{"compound": "BaCuGe", "space_group": "No. 198", "method": "vdW-DF-cx", "volume [Å³ per atom]": 24.5}
{"compound": "Mg2TeO5", "space_group": "Cmcm", "system": "(001) surface", "method": "r2SCAN", "surface energy per unit area [J/m2]": 0.86}
{"compound": "IrPd4Sb5", "space_group": "C2/c", "method": "r2SCAN", "volumetric mass density [g/cm³]": 9.98, "decomposition energy ΔE_d (compound minus competing phases) [meV atom⁻¹]": 43, "E_coh [eV atom⁻¹]": 4.00, "electronic density of states at the Fermi level N(E_F) [per eV per atom]": 0.48}
{"compound": "MnPdHg(103) surface", "space_group": "No. 107", "method": "r2SCAN", "surface energy per unit area [J/m2]": 1.19}
{"compound": "Ba2C20F3", "space_group": "Pmmm", "system": "(001) surface", "method": "r2SCAN", "surface energy per unit area [J/m2]": 2.58}
{"compound": "Ba5B3N6", "space_group": "No. 229", "method": "r²SCAN+rVV10", "net spin moment [μB per atom]": 0.05}
{"compound": "Ta4Ru5Rh", "space_group": "No. 12", "method": "r2SCAN", "volume [Å³ per atom]": 15.3}
{"compound": "Be2Ge2AsP3", "space_group": "No. 5", "method": "r2SCAN", "bulk elastic modulus [GPa]": 87}
{"compound": "Ta2Te3O14", "space_group": "No. 14", "method": "HSE06", "calculated minimum direct band gap [eV]": 2.89}
{"compound": "SmPd2Pb", "space_group": "Fm-3m", "method": "r2SCAN", "volume [Å³ per atom]": 20.6}
{"compound": "Cd4Te2SeS", "space_group": "No. 82", "method": "HSE06+D3", "calculated energy band gap [eV]": 1.64}
{"compound": "NbVO5", "space_group": "Pnma", "system": "interstitial Cu", "method": "r2SCAN", "remark": "may include the filling of a band", "binding energy for single-Cu insertion [eV]": -1.09}
{"compound": "InSb31O48", "space_group": "No. 1", "method": "r²SCANh", "volumetric mass density [g/cm³]": 5.68}
{"compound": "Cu3Sc2AlO6", "space_group": "No. 12", "method": "HSE06", "calculated minimum direct band gap [eV]": 3.71}
{"compound": "ZrTi2C2", "space_group": "R-3m", "method": "r2SCAN", "volume [Å³ per atom]": 13.4}
{"compound": "Sr18Zn34Al3P35", "space_group": "No. 156", "method": "LAK", "calculated band gap including spin-orbit coupling [eV]": 0.73}